1. geminal-silanol-terminated α-quartz SiO<sub>2</sub>(0001) (9.7 OH nm⁻²), etch step (*O)SiF3 + COF2(g) → *OCOF + SiF4(g) (COF2 breaking the last Si-O back bond; once the site has reacted with 1 HF), 1.44 nm² cell: HSE06-D3(BJ)//r2SCAN+rVV10 (remark: r2SCAN+rVV10 missed its lab check on barriers; includes a rearrangement after desorption) effective barrier (largest energy rise from an earlier to a later state along the pathway, including desorption) 3.04 eV
2. outward diffusion of N at the Si-terminated IrSi(011) surface, axes b < a < c, 1.3 N atoms/nm², from its most stable site 2.15 to 4.3 Å deep to that up to 2.15 Å deep: r2SCAN+rVV10 on rescaled rev-vdW-DF2 geometries (remark: not checked against measurements; a whole plane shifted sideways, so it may depend on the slab's size) E<sub>a</sub> (overall, without ZPE) 1.49 eV